- HfO2 in Pca21, C on O's site next to La on Hf's site, charge +1, at a 4-fold site of O, C1 symmetry: PBEsol at r2SCAN's lattice mean separation of the defect's carbon atom from 2 neighbouring oxygen atoms 1.493 Å